gas-phase dissociation Ir(acac)(CO)2⁺ → Ir(acac)(CO)⁺ + CO, acac: acetylacetonato; ωB97M-V//ωB97X-D3(BJ) (remark: not checked against measurements; far from the other functionals); dissociation energy D_0 2.25 eV
interstitially incorporated Cu in amorphous TiO2, mean over the most stable site of each cell; r²SCAN+rVV10 on r²SCAN geometries (remark: not checked against measurements; a learned potential made the glass); double donor level (2+/1+) above Ev 1.86 eV
the gas-phase reaction CH3NC(CH3)NCH2 → CH3C(N)NCH2 + CH3; a collision-limit estimate on ωB97M(2)//PBE0-D3(BJ) with Lindemann falloff (remark: not checked against measurements); log10 of the upper-bound rate coefficient in s⁻¹ (300 °C, 100 Pa N2 buffer gas) -10.6
splitting of MoO2(C2H5)Br* into co-products MoO2Br* and C2H5* on the (110) face of molybdenum; optB88-vdW//rev-vdW-DF2 (remark: this method puts whole depositions too far uphill); energy of reaction with all species adsorbed separately -0.22 eV
polar orthorhombic (Pca21) ZrO2 with Bi on 12.5% of the cation sites and compensating vacancies on 3.12% of the O sites, stress-free, one quasi-random Zr28Bi4O62 cell, lowest unconstrained path found for polarization reversal in 32 formula units; HSE06 on r²SCAN+rVV10 geometries; calculated E_gap (at the transition state) 3.66 eV
the reaction HCHO* → HCO* + H* on Ru(10-11); r²SCAN+rVV10//rev-vdW-DF2 (remark: not checked against measurements); energy of reaction with all species adsorbed separately -0.56 eV
In-Ga-Zn oxide (amorphous, 3:1:2 metal atomic ratio), O atom (neighbours Zn at 1.97 Å (which has 4 O), Zn at 2.02 Å (4 O), In at 2.08 Å (5 O), Zn at 2.10 Å (5 O); 2.47 Å from the defect) at an O vacancy (charge +2; the missing O was bonded to 2 In and 2 Zn; nearest metals Zn at 2.1 Å, In at 2.4 Å, In at 2.5 Å, Zn at 2.5 Å and In at 3.2 Å), broadened by 1 eV, energy scale aligned to the experimental peak of ZnO; LAK with a full core hole on r²SCAN geometries (remark: such values missed their lab check; a learned potential made the glass); O K-edge absorption onset at a cross section of 0.25 Mb 531.42 eV; O K-edge absorption centroid position in the 528–548 eV window 538.68 eV; O K-edge XAS peak position (1st of 3 peaks) 533.8 eV; photon energy of O K-edge absorption peak 2 of 3 538.1 eV; E_peak (O K-edge absorption, peak 3 of 3) 544.6 eV
gaseous SnCl4(OH2)⁻, doublet, in loosely held pieces, anion of: aquatetrachlorotin; ωB97X-D3(BJ); Hirshfeld atomic charge of Sn 0.36 e; lowest net atomic charge on Cl from Hirshfeld population analysis -0.35 e; highest net charge on an individual chlorine atom from Hirshfeld population analysis -0.27 e; Hirshfeld spin population ρ_spin(Sn) 0.42; lowest Hirshfeld spin population (Nα − Nβ) on one Cl atom 0.07; maximum Hirshfeld spin population on a single Cl atom 0.22
gas-phase oxidative addition MoCp(CO)(NO) + SiH2Cl2 → Mo(SiH2Cl)CpCl(CO)(NO); PW6B95-D3(BJ)//ωB97X-D3(BJ) (ωB97X-V for some structures) (remark: the same calculation in ωB97M-V missed its lab check on activation energies); activation enthalpy at 298 K relative to the separated reactants on the singlet surface -67.6 kJ mol⁻¹
RuAl (CsCl structure) Σ3 (112)[1-10] STGB containing Ag substituted for Ru, solute coverage 2.29 atoms/nm²; r²SCAN + Landauer transport (remark: this method missed its lab check on pure metals' clean boundaries; the solute hardly binds there; the solute's site lies off the boundary plane; may not be converged); impurity-induced excess boundary resistance (resistance × area) 0.148 fΩ m²; RA product 0.803 fΩ m²; mean electron reflection probability 52.3 %; G/A (Landauer) 0.6518 ×10¹⁵ S/m²
Ir(111) with Ag in a quarter of its top layer; r²SCAN+rVV10 (remark: the added element's arrangement is assumed); εd (surface-layer Ag, EF = 0) -4.13 eV; εd (surface-layer Ir, EF = 0) -2.13 eV
(0001) surface of LaF3, reaction La* + F* + CH3COOH(g) → La(CH3COO)* + HF(g) at a top La atom (originally bonded to 9 F), surface unit cell of 1.33 nm²; RPBE//r²SCAN+rVV10 (remark: not checked against measurements); reaction energy of the ligand's uptake 0.42 eV
bond scission of adsorbed CF3C(O)2CC(CF3)O that gives CF3C(O)CC(CF3)O* and O* on rhodium (211); rev-vdW-DF2 (remark: not checked against measurements); energy of reaction with all species adsorbed separately -0.66 eV
otherwise hydrogen-terminated Si(001) 2x1 surface, reaction GeH4(g) → GeH3* + H* (dissociative adsorption) at the two atoms of one dimer (bare Si and bare Si), surface cell area 2.36 nm²; transition-state theory on r²SCAN+rVV10 (remark: this method missed its lab check on barriers); log10(k/s⁻¹) from the adsorbed state at 800 °C 10.7
amorphous Si40C44H60 (SiC:H, [H] = 42 at.%), reaction Si-CH3 + H2O → Si-OH + CH4 of one molecule with one Si-CH3 bond, at one 1.89 Å bond picked for a low product, with the attacked Si bonded to 3 C and 1 Si, and the leaving C to 3 H and 1 Si at angles of 107°, 107° and 119° to the bond, before the molecule comes; r²SCAN+rVV10 (remark: the glass is a bond-switching model); partial charge of the attacked silicon from Bader analysis 2.02 e; partial charge (Bader) on the leaving C -0.74 e
ZrO2 in the polar orthorhombic Pca2_1 structure with Gd replacing 12.5% and Ti replacing 6.25% of the cations, charge-balanced by vacancies on 3.12% of the O sites, cell and ions relaxed to zero stress, single Zr26Gd4Ti2O62 SQS cell, single-domain state, 1 along the long axis, 3 along P measured from the fluorite phase; HSE (remark: not checked against measurements; the polar phase is strongly distorted); d33 -0.7 pm/V; d31 -1.8 pm/V; d32 -0.6 pm/V; d15 0.5 pm/V; d24 10.0 pm/V; effective d33,f of a film clamped by its substrate, along c -1.41 pm/V
a-HfO2 (6.7 OH/nm²), reaction [C2H3O2]* + Hf(MeCp)2Me2 → Me* + [C2H3O2]Hf(MeCp)2Me* (Hf(MeCp)2Me2 = dimethylbis(methylcyclopentadienyl)hafnium) at a full inhibitor layer of acetic acid (bound by AcOH + OH* → C2H3O2* + H2O; 6.7 per nm²), less one molecule per cell,, 1.19 nm² slab cell, gas phase at 10 Pa; transition-state theory on optB88-vdW//r²SCAN+rVV10 (remark: not checked against measurements; one patch of a glass that a learned potential made; with estimated vibrations); log k (base 10, k in s⁻¹) for the surface reaction from the adsorbed state at 250 °C -3.5
aqueous half-reaction [Co(C3H4N2)(H2O)5]³⁺ + e⁻ ⇌ [Co(C3H4N2)(H2O)5]²⁺, ligand, in any protonation state: pyrazole; ωB97M-V/SMD//B3LYP-D4 with 12 explicit outer waters (remark: the method's mean absolute error on like measurements is 0.19 V); standard half-cell reduction potential versus SHE 1.68 V
third transition state in the aqueous cleavage of the Si-Si bond of SiHF2-SiH3 (a cluster model of silicon) by OH⁻, 3 further explicit waters, etchant at 1 mol/L, associative path; at this point: 2 H transfers; B3LYP-D4/C-PCM; interatomic distance r(Si-Si) for the bond to the departing group 4.555 angstrom; imaginary frequency magnitude 554 1/cm
otherwise H-covered 4H-SiC(000-1), reaction SiH2Cl2(g) → SiH2Cl* + Cl* (dissociative adsorption) at two neighbouring top atoms (bare C and bare C), 0.98 nm² cell; r²SCAN+rVV10 (remark: its electronic state is in doubt); qB(reacting Si, TS) 2.80 e; qB(reacting Cl, TS) -0.72 e
InGaZnO4 in a low-density amorphous state at 5.24 g/cm³, O atom (bonded to 2 Ga and 1 Zn; 3.44 Å from the defect) at an O vacancy holding two H (charge 0; as two H on metals; the missing O was bonded to 1 In, 1 Ga and 1 Zn; nearest metals Ga at 1.7 Å, Zn at 1.8 Å, In at 2.7 Å, Zn at 2.8 Å and In at 3.5 Å); r²SCAN (remark: such values missed their lab check; a learned potential made the glass); ¹⁷O quadrupolar coupling constant C_Q 4.64 MHz; quadrupolar asymmetry parameter ηQ 0.78
non-resonant production of the Cu⁺/Br⁻ ion pair by electron impact on gaseous CuBr; r²SCAN-D4//ωB97X-D3(BJ) (remark: not checked against measurements); thermodynamic energy threshold E_thr at 0 K 8.28 eV
vacant O site near the interface of (001)-oriented monoclinic HfO2 on amorphous SiO2, 5.9 Å into the monoclinic HfO2 from interface 1, at a site bonded to 3 Hf, Fermi level at the VBM of monoclinic HfO2, against O2 molecules; HSE (remark: one site in one model; not checked against measurements); ΔHf (q = +2) -1.03 eV; ΔHf (q = +1) 2.54 eV; ΔHf (q = 0) 6.59 eV; ΔHf (q = -1) 12.01 eV; ΔHf (q = -2) 17.57 eV
amorphous Al2O3 with 7.2 OH per nm², C atom (bonded to 3 H and C) of intact adsorbed EtCOOH, coverage 0.90 per nm²; HSE06 ΔSCF on r²SCAN+rVV10 geometries (remark: one small patch, and a learned potential made the glass; the surface is metastable, as it has a lower form); binding energy Eb of the carbon 1s level with respect to the vacuum level of the surface without adsorbates (calibrated to one measured line) 290.60 eV